Simulation summary

compound & space group & case & theory & Néel point from a spin-model fit to magnetic orders [K] & measured \\
\hline
α-MnS & Fm$\bar{3}$m & transition: Néel & r2SCAN+rVV10 fit to orders, Monte Carlo & 207 & Néel temperature = 154 K (α, bulk) \\
Lu2FeN3 & Immm & transition: Néel & r2SCAN fit to orders, Monte Carlo & 300 & - \\